DFT results

We ran r2SCAN+rVV10 on lead sulfide [P63mc] and found that its mean Bader charge (Pb) is 1.03 e and its mean Bader charge (S) is -1.03 e.